First-principles data

* MnAm<sub>2</sub>O<sub>2</sub>Se<sub>2</sub> (P-4m2, no. 115): r2SCAN largest spin moment within a sphere 5.38 μB
* Ra<sub>2</sub>YPuO<sub>6</sub> (Fm-3m, no. 225): r2SCAN+U largest spin moment within a sphere 2.77 μB
* Mn4Pd5Zn (P4/mmm): r2SCAN largest spin moment within a sphere 4.13 μB
* Mn<sub>3</sub>Pd<sub>12</sub>Ag (P4/mmm, no. 123): r2SCAN largest spin moment within a sphere 4.20 μB
* Mn<sub>2</sub>Co (I4/mmm, no. 139): r2SCAN largest spin moment within a sphere 3.40 μB
* natalyite (NaVSi<sub>2</sub>O<sub>6</sub>): r2SCAN+U largest spin moment within a sphere 1.52 μB
* HfFeRuAl (F-43m, no. 216): r2SCAN largest spin moment within a sphere 1.83 μB
* Sc<sub>6</sub>MnCu<sub>5</sub> (Immm, no. 71): r2SCAN largest spin moment within a sphere 3.99 μB
* HfNbMn<sub>4</sub> (P-3m1, no. 164): r2SCAN largest spin moment within a sphere 3.07 μB
* Tl<sub>2</sub>NiCl<sub>2</sub>F<sub>2</sub> (C2/m, no. 12): r2SCAN+U+rVV10 largest spin moment within a sphere 1.67 μB
* CaLa (P4/nmm): r2SCAN largest spin moment within a sphere 0.06 μB
* Sc<sub>2</sub>Ti<sub>2</sub>Sb<sub>2</sub>N (I4/mmm, no. 139): r2SCAN largest spin moment within a sphere 0.60 μB